crystal	space group	case	theory	remark	result	expt.
orthorhombic AlTaO4	Cmmm	+2% biaxial strain in the (100) plane	PET-OMAD-S (machine-learned potential)	-	strain energy 14.38 meV per atom; ⟨σ∥⟩ (tension positive) 10.65 GPa	-
rhombohedral Pt3Pb2TeS	R3m	+1.5% biaxial strain in the (0001) plane	PBE	-	density 11.35 g/cm3; mean nearest-neighbor separation 2.554 Å; out-of-plane strain normal to (0001) -1.335 %	-
orthorhombic AlPb2NbO6	Pmm2	-	SevenNet-l3i5 (machine-learned potential)	-	enthalpy of formation -2.08 eV atom⁻¹	-
tetragonal ordered BaZr0.5Ti0.5O3	P4/mmm	started as Pmm2	PBE	-	enthalpy of formation -3.18 eV atom⁻¹	-
orthorhombic V4Co4N	Imm2	-1% uniaxial strain along [010]	PET-OMat-S (machine-learned potential)	-	volume per atom 11.1 Å^3/atom	-
rhombohedral Al4C2Ge	R3m	at 9 GPa	r2SCAN	doubtful: the k-mesh, or the interpolation on it, may be too coarse	DOS at the Fermi level 0.287 states/eV per atom	-
Zn3S2Se	I-4m2	-1.5% biaxial strain in the (001) plane, other dimensions held	PET-OMAD-S (machine-learned potential)	-	strain energy 4.570 meV per atom; ⟨σ∥⟩ (tension positive) -2.492 GPa	-
SnSi3	P3m1	-	LDA	-	min. optical phonon freq. at Γ (imag. as negative) 71.42 cm^-1	-
orthorhombic Ga2AlAs3	Imm2	-	GW (G₀W₀@PBEsol)	-	computed band gap Eg 1.68 eV	-
trigonal TiSi2C3	P3m1	+3% uniaxial strain along [0001], other dimensions held	PBE	doubtful: the k-points may have missed a band edge, or a crossing of bands	me* 1.14 mₑ	-
MgCdSSe	P3m1	+3.6% uniaxial strain along [11-20]	PBEsol+D3(BJ)	-	hole eff. mass (directional harmonic avg.) 0.462 mₑ	-
rhombohedral Mo2N	R-3m	-	r2SCAN	-	a 2.884 Å; lattice parameter c 14.99 Å; density 9.495 g/cm3; mean nearest-neighbor separation 2.148 Å	Mo2N (cubic, Fm-3m): density = 9.46 g/cm³ (298 K)
cubic ScNaSn	F-43m	-	LDA (VWN)	-	density of states within about 0.2 eV of the Fermi energy 0.260 states/eV per atom; avg. Fermi velocity vF 4.048 10⁵ m/s	-
orthorhombic Fe3AuNi8	Pmmm	-	r2SCAN	doubtful	magnetic moment per atom 1.27 μ_B/atom	-
LaIn3	Pm-3m	on the lattice of LuIn3	LDA	doubtful	density of states within about 0.2 eV of the Fermi energy 0.509 states/eV per atom; avg. Fermi velocity vF 5.795 10⁵ m/s	-
TaNbAsSb	Imm2	at 7.5 GPa	rSCAN	-	density of states within about 0.2 eV of the Fermi energy 0.195 states/eV per atom	-